First-principles data

## MgCu₂SnTe₄ (I-42m)
hybrid DFT (HSE06) results
theoretical E_gap (HOMO-LUMO): 0.986 eV

## InGa₂AsSb₂ (Imm2)
hybrid DFT (HSE06) results
ΔEf: -0.29 eV atom⁻¹

## CuNiCo6Al4 (I4/mmm)
DFT (r2SCAN) results
remark: doubtful: the cells may be in different spin or electronic states, so their differences needn't come from the stated change
magnetic moment: 0.47 μB per atom

## PtAg₃ (Pm-3m), Fe substituting for Pt (Fe_{Pt}), substituted fraction x = 1/8
hybrid DFT (HSE06) results
remark: doubtful: it includes the strain energy of another functional's geometry
substitution energy E_sub: 1.37 eV

## Hf₂TiSe₄Te₂ (C2/m), 2D form, 1L nanosheet
r²SCAN+D3(BJ) results
near-Fermi-level density of states (DOS, window half-width ≈ 0.2 eV): 0.240 states/eV per atom

## LaIn, (110) film, about 14 Å thick, with Ag for the outermost In
DFT (r2SCAN) results
theoretical band gap: 0.00 eV

## magnesium orthosilicate (Fd-3m), Bi substituting for Mg (Bi_{Mg}), 6.25% Bi doping
DD-r²SCANH results
remark: doubtful
theoretical largest energy gap near the Fermi level: 3.533 eV
experimental value: undoped Mg2SiO4 (forsterite, Pnma): band gap 8.4 eV (single crystal)

## LaCuHf₂N₄ (Cmcm), P substituting for N (P_{N}) (next to 4 Hf), substituted fraction x = 1/16
SOGGA11 results
remark: doubtful: it includes the strain energy of another functional's geometry
substitution energy E_sub: 1.62 eV

## Li₂NbO₃ (C2/m), Zn substituting for Li (Zn_{Li}) (site 3 of 3), substituted fraction x = 1/12
DFT (PBEsol) results
remark: doubtful: the moment doesn't fit the electron count, so bands are partly filled on this k-mesh
M_tot per cell: 0.511 μ_B
largest local spin magnetic moment μ_spin: 0.061 μ_B

## WRhPt(110) surface (Imm2), slab thickness = 8.9 Å
DFT (PBEsol) results
near-Fermi-level density of states (DOS, window half-width ≈ 0.2 eV): 0.906 states/eV per atom

## AgCNS (Pnnm), Hg substituting for Ag (Hg_{Ag}), substituted fraction x = 1/8
BLYP results
remark: doubtful: it includes the strain energy of another functional's geometry
substitution energy E_sub: 1.28 eV

## Mn2Hg5 (P4/mbm), (100) surface, 9.7 Å film
r²SCAN+rVV10 results
remark: doubtful: it includes the strain energy of another functional's geometry
surface energy per unit area: 0.78 J/m²